Calculated properties

orthorhombic Rh2Si (Pnma, orthorhombic) was studied in r2SCAN + defect scattering theory (remark: not checked against measurements; this defect holds the excess only above a site fraction of about 3e-06 at 400 °C), where its residual resistivity per at.% of excess Si (dilute limit, with Si on Rh's site as the compensating defect, at the 4c Rh site whose nearest neighbor is Si at 2.39 Å) equals 63.0 μΩ cm. Within r2SCAN + defect scattering theory, orthorhombic ScSi (Cmcm, orthorhombic) (remark: not checked against measurements; this defect holds the excess only above a site fraction of about 3e-10 at 400 °C) is found to have a residual resistivity per at.% of excess Si (dilute limit, with off-center Si on Sc's site as the compensating defect) of 40.7 μΩ cm. Within RPBE + defect scattering theory, tetragonal WSi2 (I4/mmm, tetragonal) (remark: not checked against measurements; only the initial slope, as a whole at.% may add far less) is found to have a residual resistivity per at.% of excess Si (dilute limit, with W vacancy as the compensating defect) of 103 μΩ cm.